Simulation summary

| Crystal | System | Method | Remark | Result |
|---|---|---|---|---|
| aqueous conversion of [Mg(HO2)(OH)(H2O)3] (trigonal bipyramidal, singlet, ligand bound by 1 O, protonated at O) to [Mg(H2O2)(OH)2(H2O)2] (trigonal bipyramidal, singlet, ligand bound by 1 OH, protonated at O and coordinated O) | balanced by liquid water; ligand, in any protonation state: peroxide | LC-ωPBE-D3(BJ)/SMD//B3LYP-D4 with no outer waters | not checked against measurements | ΔG⦵ at 25 °C 0.1 kJ/mol |
| aqueous reaction with reactants HCl and SiH2(GeH3)2 and products SiH2Cl(GeH3) and GeH4 | 1 mol dm⁻³ in pure water, undissociated forms, no explicit solvent | LC-ωPBE-D3(BJ)/SMD//B3LYP-D4 | checked against only a few measurements | change in Gibbs energy on reaction at 25 °C -62.7 kJ/mol |
| Pca2₁ HfO2 with 3.12% Ba on cation sites, compensated by vacancies on 1.56% of O sites | (111) film, -2% biaxial strain, Hf31BaO63 SQS cell, homogeneous polarization switching with polar and spacer layers interchanged | DFT (LDA) | not checked against measurements | ferroelectric switching barrier 71.2 meV per formula unit; E_reversed − E_initial (dopants fixed in place) 46.8 meV per formula unit; half the switched polarization along c 54.9 μC/cm2 |
| a shorted capacitor of polar (Pca21) Hf0.5Zr0.5O2 (001) between CoAl(110) electrodes | 8 cation planes thick, ordered alloy, CsCl-type CoAl strained to fit the film, abrupt single-domain model, polarization counted from cubic fluorite, polarized from bottom to top, with one O moved from the film's outermost layer into the electrode at the bottom interface, one per 79 Å², neutral cell, planes counted from the interface that the polarization points away from | r2SCAN+rVV10 | not checked against measurements; the electrode is strained by up to 6.9% | local density of states at the Fermi energy in cation plane 1 0.057 per eV per cation; local density of states at the Fermi energy in cation plane 2 0.0033 per eV per cation; local density of states at the Fermi energy in cation plane 3 0.00017 per eV per cation; local density of states at the Fermi energy in cation plane 4 1.4e-05 per eV per cation; local density of states at the Fermi energy in cation plane 5 2.8e-05 per eV per cation; local density of states at the Fermi energy in cation plane 6 0.00039 per eV per cation |